CH3C(CH2)(CH3)N(a) → CH3C(CH2)CH3(a) + N(a) on the Mo(110) facet | optB88-vdW//rev-vdW-DF2 (remark: not checked against measurements) | reaction energy for separately adsorbed reactants and products: -0.36 eV
the reaction cyclo[CH(O)CHCHCHCHCH]* → cyclo[CCH(O)CHCHCHCH]* + H* on Ru(10-11) | rev-vdW-DF2 (remark: not checked against measurements) | reaction energy for separately adsorbed reactants and products: 0.06 eV